Computed values

r2SCAN meta-GGA predicts that In2Pd3Sc2 in R-3m has an electrons per atom (filled shells, In 5p) of 2.3 and a band centre from the Fermi level (filled shells, In 5p) of -3.15 eV.
r2SCAN meta-GGA predicts that Hf3CS3 in P21/m has an electrons per atom (filled shells, Hf 5d) of 2.8, an electrons per atom (filled shells, C 2p) of 3.4, a band centre from the Fermi level (filled shells, C 2p) of -4.01 eV, an electrons per atom (filled shells, S 3p) of 4.6 and a band centre from the Fermi level (filled shells, S 3p) of -4.22 eV.
r2SCAN meta-GGA gives GaIr4Sr2Ge3 in P-4m2 an electrons per atom (filled shells, Ir 5d) of 8.2, a band centre from the Fermi level (filled shells, Ir 5d) of -2.88 eV, an electrons per atom (filled shells, Ga 4s) of 1.3, a band centre from the Fermi level (filled shells, Ga 4s) of -6.86 eV, an electrons per atom (filled shells, Ga 4p) of 2.1 and a band centre from the Fermi level (filled shells, Ga 4p) of -3.79 eV.
r2SCAN+rVV10 gives Bi2SnGa2 in I4/mmm an electrons per atom (filled shells, Sn 5p) of 2.3, a band centre from the Fermi level (filled shells, Sn 5p) of -3.16 eV, an electrons per atom (filled shells, Bi 6s) of 1.8, a band centre from the Fermi level (filled shells, Bi 6s) of -10.70 eV, an electrons per atom (filled shells, Bi 6p) of 2.9 and a band centre from the Fermi level (filled shells, Bi 6p) of -2.99 eV.
r2SCAN+rVV10 predicts that C8H20N2O10 in P21/c has an electrons per atom (filled shells, C 2p) of 2.4, a band centre from the valence band top (filled shells, C 2p) of -5.19 eV, an electrons per atom (filled shells, H 1s) of 0.6, a band centre from the valence band top (filled shells, H 1s) of -5.96 eV, an electrons per atom (filled shells, O 2p) of 4.7 and a band centre from the valence band top (filled shells, O 2p) of -3.28 eV.
r2SCAN meta-GGA predicts that RuTaZr in Cmcm has an electrons per atom (filled shells, Zr 4d) of 2.9, a band centre from the Fermi level (filled shells, Zr 4d) of -2.66 eV, an electrons per atom (filled shells, Ta 5d) of 4.0, a band centre from the Fermi level (filled shells, Ta 5d) of -2.20 eV, an electrons per atom (filled shells, Ru 4d) of 7.3 and a band centre from the Fermi level (filled shells, Ru 4d) of -2.88 eV.
r2SCAN+U gives CaCu2F6 in I4/mmm an electrons per atom (filled shells, Cu 3d) of 9.1, a band centre from the valence band top (filled shells, Cu 3d) of -2.96 eV, an electrons per atom (filled shells, F 2p) of 5.7 and a band centre from the valence band top (filled shells, F 2p) of -2.83 eV.
r2SCAN+rVV10 gives AgYTeS in P21 an electrons per atom (filled shells, Ag 4d) of 9.8, a band centre from the valence band top (filled shells, Ag 4d) of -4.34 eV, an electrons per atom (filled shells, Y 4d) of 1.8, an electrons per atom (filled shells, Te 5s) of 1.7, a band centre from the valence band top (filled shells, Te 5s) of -11.22 eV and an electrons per atom (filled shells, Te 5p) of 4.7.